Calculated properties

HSE run on Ca2Cu3Zn (R-3m) finished: computed band gap = 0.00 eV
r²SCAN run on Ru3Co (Immm) finished: computed band gap = 0.00 eV
r²SCAN run on Ba2TiSnO6 (P4/mmm), ordered P4/mmm structure with 67% unlike-atom pairs finished: energy relative to the Fm-3m order = 7.063 meV/atom
GGA-PBEsol run on MnNi3 (Pmmn) finished: magnetic moment = 1.11 μB/atom [lab value: MnNi3 (Pm-3m): saturation moment per atom 1.015 μB (ordered, annealed 3 weeks at 470 C, extrapolated to infinite field and 0 K, specific magnetization)]